Simulation summary

Ru(acac)2(CO)2* ⟶ Ru(acac)2(CO)* + CO* over Ru(0001) at a precoverage of 13.2 Al nm⁻², 1.59 nm² cell, acac: acetylacetonate / harmonic transition-state theory on optB88-vdW//rev-vdW-DF2 (remark: the same calculation in rev-vdW-DF2 missed its lab check on clean surfaces' barriers; the barrier may be far too high, as the path may not begin at the reactant's lowest pose; the surface itself rearranges; the search may have missed a lower arrangement of the layer; may be too fast, as any rise to the separated fragments isn't counted) / log10 of the reaction probability per incident gas molecule at 300 °C: 0.0
amorphous In-Ga-Zn oxide (In:Ga:Zn = 1:3:6), Zn atom (bonded to 4 O; 3.77 Å from the defect) at an O vacancy (charge 0; the missing O was bonded to 1 Ga and 3 Zn; nearest metals Zn at 1.5 Å, Ga at 1.6 Å, Zn at 2.0 Å, Zn at 2.7 Å and Zn at 3.5 Å) / LAK on r2SCAN geometries (remark: such values missed their lab check; a learned potential made the glass) / QCC C_Q for Zn-67: 25.3 MHz
F_S in free-standing monolayer penta-PdS2 / HSE06 hybrid DFT (remark: a hybrid suits the metal reservoir poorly; a lower bound, as the guest's own compounds aren't counted; not checked against measurements) / ΔEf, neutral charge state, S-rich, F supplied by F2 gas: -0.36 eV / ΔEf, neutral charge state, Pd-rich, F supplied by F2 gas: -1.00 eV
second transition state in the aqueous cleavage of the Si-O bond of Si(OH)3-OGe(OH)3 (a cluster model of SiGe's oxide) by OH⁻ with N(CH3)4⁺, 3 further explicit waters, etchant at 1 mol/L, its parts already together, associative path; at this point: Si-O breaks / ωB97M-V/SMD//B3LYP-D4 / Wiberg index of the scissile Si–O bond to the leaving group: 0.25 / IAO charge on the central Si atom: 1.88 e / net atomic charge of the leaving O from IAO population analysis: -0.98 e
precursor complex in the gas-phase ligand metathesis of RuF5 with GeH4 giving RuHF4 and GeH3F, spin multiplicity 4 / PBE0-D3(BJ)//ωB97X-D3(BJ) (remark: not checked against measurements) / ΔH(298 K) relative to separated reactants: -73.5 kJ/mol
4H-CSi, pair made of fluorine substituting for carbon and vanadium substituting for silicon, 4H polytype, charge +2, spin 1, on the hexagonal site of C and the quasi-cubic site of Si, about C1 symmetry, nucleus: Si with 4 C at 1.86 to 1.89 Å, 3.09 Å from the atom with the most spin / r2SCAN on HSE06 geometries (remark: the isotropic part lacks core polarization) / A_iso(²⁹Si): -17.4 MHz / anisotropic part b of the silicon-29 hyperfine interaction (where A∥ = a + 2b): -1.11 MHz
monoclinic ZrO2 (P21/c) in which aluminum takes 12.5% of the metal sites by successively filling neighboring metal planes normal to the polar phase's c axis and is compensated by vacancies at 3.12% of the oxygen positions, unstrained Zr28Al4O62 supercell / DFT (PBEsol) (remark: not checked against measurements; the polar phase is strongly distorted; the monoclinic phase is strongly distorted) / relative energy (polar Pca2_1 phase = 0): -28.5 meV per formula unit
amorphous InGaO_x (In/Ga = 1/2), O atom (neighbours Ga at 1.78 Å (which has 4 O), In at 1.97 Å (4 O); 2.92 Å from the defect) at an O vacancy (charge 0; the missing O was bonded to 2 In and 1 Ga; nearest metals In at 1.8 Å, Ga at 1.8 Å, In at 2.5 Å, Ga at 3.6 Å and Ga at 3.6 Å), spectral broadening 1 eV, measured ZnO peak used as the energy calibration standard / r2SCAN with half a core hole (remark: not checked against measurements; a learned potential made the glass) / O K-edge absorption cross section at the 1st of 4 peaks: 0.62 Mb / peak absorption cross section at the oxygen K edge (2nd peak out of 4): 0.91 Mb / photoabsorption cross-section σ at the 3rd of 4 O K-edge peaks: 0.80 Mb / oxygen K-edge X-ray absorption cross section at peak 4 of 4: 0.59 Mb
elementary step CH3OH* → CH3O* + H* on Cl-covered Mo(321) with 7.2 preadsorbed Cl atoms per nm², surface cell area 1.11 nm² / RPBE//rev-vdW-DF2 (remark: not checked against measurements) / reaction energy relative to isolated adsorbed species, without coadsorbate interactions: -0.89 eV
Ta4N3 (I4/mmm), F migration by the interstitial mechanism, on the way F takes a site of N and pushes that atom out / PBEsol on rescaled r2SCAN geometries (remark: not checked against measurements) / migration barrier for 3D diffusion without ZPE correction: 2.84 eV / migration energy Em for three-dimensional diffusion including r2SCAN ZPE: 2.84 eV
aqueous cleavage of the Ti-N bond of Ti(NH2)3-NHTi(NH2)3 (a cluster model of a nitrogen-rich nitride of Ti) by HF2⁻, 3 additional explicit water molecules, 1 M etchant, pathway in which the metal first binds the incoming group / r2SCAN-D4/SMD//B3LYP-D4 (remark: this method missed its lab check; rough, as its top isn't a saddle; the metal has fewer neighbors than in many solids, so may react far more easily than its film; the metal may hold too few waters; ωB97M-V's barriers on metals are below measured ones; forms with a further bridge, which can be much lower, were left out) / Δ‡G at 25 °C (greatest increase from the reactants or any preceding local minimum, counting those off the path): 38.5 kJ/mol / base-10 logarithm of the per-bond Eyring rate in s⁻¹ at 25 °C and an etchant concentration of 1 mol L⁻¹: 6.1
C_i near the a-HfO2/a-InGaZn4O7 interface, depth 0.4 Å in amorphous HfO2 measured from interface 2, bonds to 3 O in the +4 charge state and to 2 O and 1 Zn in the +2 state / TASK (remark: one site in one model; not converged with the cell's size; its depth differs with its charge; the same calculation in HSE06 missed its lab check) / Hubbard U of the defect level, U_eff, with q = +3 as the middle charge state: -2.54 eV
pristine monoclinic ZrO2(-111), Si atom (in Cl2Si; bonded to 2 Cl, and to 2 O of the surface) of the adsorbed product of the step SiCl3* → SiCl2* + Cl* (earlier: Si2Cl6 dissociates at its bond to SiCl3; SiCl3 = trichlorosilyl), areal coverage of 0.75 per square nanometer / r2SCAN ΔSCF on r2SCAN+rVV10 geometries (remark: its lab check passed, but had no case like this; the product may have lower forms) / Si 2p3/2 BE (vs. E_vac of the adsorbate-free surface, one-point calibration to experiment): 107.24 eV
amorphous hydrogenated silicon carbide (a-SiC:H) containing 42 at.% hydrogen (Si40C44H60 model), reaction Si-H + H2S → Si-SH + H2 of one molecule with one Si-H bond, one representative scissile bond of 1.51 Å, first coordination shells: 1 H and 3 C around the attacked Si, 1 Si around the leaving H / r2SCAN+rVV10 (remark: not checked against measurements; the glass is a bond-switching model) / pre-reactive complex energy relative to the separated reactants (free molecule and empty glass): 0.11 eV
BaTiO3 perovskite (2 N_O + 1 O vacancy per 8 f.u.), space group P1, fully optimized lattice, most stable atomic arrangement found / DFT (PBEsol) (remark: not checked against measurements) / lowest zone-center optical phonon frequency of the 39-atom cell without LO-TO splitting: 77 cm⁻¹ / maximum optical phonon frequency at Γ (39-atom cell, LO–TO splitting neglected): 958 cm⁻¹
bare buckled-dimer Si(100), p(2×2) cell, following HBr adsorption to 5.1 × 10¹⁴ molecules cm⁻², 1.18 nm² surface cell / r2SCAN+rVV10 (remark: a rebuilt layer, which a real surface needn't reach; this method missed its lab check on level shifts) / change in the vacuum level from the unmodified surface, with potentials aligned deep in the slab: 0.27 eV